{"compound": "AgPd", "space_group": "P4/mmm, no. 123", "system": "(3+3) SL", "method": "EAM (force field)", "volume [Å³/atom]": 15.9}
{"compound": "CaLaRu2Sn2", "space_group": "P4mm", "system": "+4.5% biaxial strain in the (001) plane", "method": "mBEEF", "volume [Å³/atom]": 25.9}
{"compound": "CaLa₂TiO₆", "space_group": "R3, no. 146", "method": "PBEsol", "volume [Å³/atom]": 13.5}
{"compound": "TaPd", "space_group": "P4/nmm", "system": "-0.8% uniaxial strain along [100]", "method": "HISS", "volume [Å³/atom]": 16.2}